the RPA on formation and cohesion (on PBEsol's orbitals) predicts that monoclinic YNi2B2 in #15 has a random-phase-approximation (RPA) formation energy of -0.54 eV atom⁻¹. the RPA on formation and cohesion (on PBEsol's orbitals) predicts that Co2Si-type dinickel germanide has a random-phase-approximation (RPA) formation energy of -0.28 eV atom⁻¹. When it is measured, the formation enthalpy is -110.1 kJ/mol. the RPA on formation and cohesion (on PBEsol's orbitals) gives tetragonal LaPtAs in #109 a random-phase-approximation (RPA) formation energy of -1.32 eV atom⁻¹. the RPA on formation and cohesion (on PBEsol's orbitals) predicts that Ti2GeC MAX phase in #194 (remark: from hcp Ti) has a random-phase-approximation (RPA) formation energy of -0.85 eV atom⁻¹.